First-principles data

| Compound | Symmetry | System | Method | Remark | Result |
|---|---|---|---|---|---|
| ScZr2Co | - | (100)-cut slab, around 9 Å in thickness, indices relative to the ordered structure's axes, outermost Co exchanged for Ir | PBEsol | - | calculated energy band gap 0.00 eV |
| Cs2NiBr5 | I4mm | - | r2SCAN+rVV10 | - | net magnetization 0.12 μB per atom |
| Cd3Zn3STe5 | P1 | neutral tellurium vacancy (V_{Te}) (site 5 of 5), relative to the pure elements, supercell of 24 atoms | PBEsol | - | defect formation enthalpy ΔHf 2.51 eV |
| IrCo | I41/amd | - | PET-OMat-S (machine-learned potential) | without LO-TO splitting | maximum zone-center phonon frequency (no LO-TO splitting) 220 1/cm |
| TaNiCu(11-20) surface | P-6m2 | film thickness 4.1 Å | PBEsol+DMFT | - | largest paramagnetic-state d-shell local moment at long times 0.097 μB; largest equal-time local magnetic moment of any d shell 1.036 μB; mass enhancement m*/m 1.185 |
| InGa2As2Sb | Cm | neutral H interstitial, 36-atom cell | r2SCAN | - | calculated largest eigenvalue gap in the neighborhood of the Fermi level 0.441 eV; calculated gap between the highest occupied and lowest unoccupied levels 0.000 eV |
| Ru2Si | - | (010)-cut slab, thickness ~8 Å, W replacing the outermost Ru atoms | r2SCAN | - | work function φ 4.72 eV |
| ScAuZnIn | F-43m | - | PET-OMat-S (machine-learned potential) | - | E_f -0.46 eV/atom |
| Mg2Al2Se5 | P-3m1 | freestanding sheet, 2 layers thick | r2SCAN | - | E_vac − E_CBM 3.21 eV |
| Cu7GaSi2 | I4/mmm | (100) surface, 5.9 Å film | PBEsol | - | work function φ 4.65 eV |
| Hf2GaC(11-20) surface | P63/mmc | film thickness 4.9 Å | HSE06 | - | density of states within about 0.2 eV of the Fermi energy 0.534 states/eV per atom |
| Na4InBr5 | - | (100)-cut slab, slab thickness ca. 14 Å, Miller indices {310} in the underlying cubic lattice, Ag substitution at the outermost Na positions | PBEsol | - | mean NN distance 2.861 Å; thickness excluding van der Waals radii 12.85 Å; minimum distance d_min from a substitution site to any atom in the rest of the slab 2.593 Å |
| Fe4Co | Fmmm | - | HSE06 | - | calculated energy band gap 0.00 eV |
| WMo2Se3Te3 | - | neutral tellurium on the selenium site (Te_{Se}) (next to 3 Mo) in a sheet, relative to the pure elements, supercell of 27 atoms | r2SCAN+rVV10 | doubtful: it includes the strain energy of another functional's geometry | defect formation enthalpy ΔHf 0.72 eV |
| Ag3GaBi3S8 | R-3m | neutral Ag interstitial, 30-atom cell | r2SCAN+D3(BJ)+SOC | - | density of states within about 0.4 eV of the Fermi energy 0.210 states/eV per atom |
| Sc2SbTe | P63/mmc | (11-20) surface, 8.2 Å film | r2SCAN | - | mean NN distance 2.831 Å; geometric slab thickness excluding atomic radii 6.763 Å; min. internuclear distance 2.787 Å |
| CsYZnTe3 | Cmcm | nickel dopant on a zinc site (Ni_{Zn}), substituted fraction x = 1/6 | r2SCAN+rVV10 | - | net spin magnetisation per cell 2 μB; largest single-site spin moment (m_max) 1.306 μB |
| WMoSSe3 | P2/m | freestanding sheet, 2 layers thick | rVV10 | - | calculated energy band gap 1.16 eV |
| Fe3CoNi | P4mm | - | PBEsol | - | c13 71.13 GPa; c33 170.6 GPa; c44 110.9 GPa; largest single-site spin moment (m_max) 2.554 μB; νH 0.252; polycrystalline longitudinal elastic wave velocity vl 4.747 km/s |
| K2SrZn2S4 | C2/m | neutral interstitial strontium (Sr_{i}), relative to the pure elements, supercell of 27 atoms | r2SCAN | - | defect formation enthalpy ΔHf 0.65 eV |
| Tl2Pb2Se3 | P-1 | antimony dopant on a lead site (Sb_{Pb}), substituted fraction x = 1/8 | PBEsol | - | substitution energy E_sub 0.91 eV |
| hexagonal gallium mononitride | - | hafnium dopant on a gallium site (Hf_{Ga}), substituted fraction x = 1/18 | r2SCAN | - | lattice parameter a 3.221 Å; unit-cell parameter c 5.238 Å; avg. dopant–NN distance (4 neighbors) 2.040 Å; change in cell volume per atom 2.912 % |
| Sc3Ge2 | R-3 | titanium dopant on a scandium site (Ti_{Sc}) (13-fold site), substituted fraction x = 1/18 | PBEsol | - | density of states within about 0.4 eV of the Fermi energy 0.814 states/eV per atom |
| Mn2Fe5Co | R3m | - | MEAM (force field) | - | lowest zone-center optical phonon frequency (negative if imaginary) 40.61 1/cm |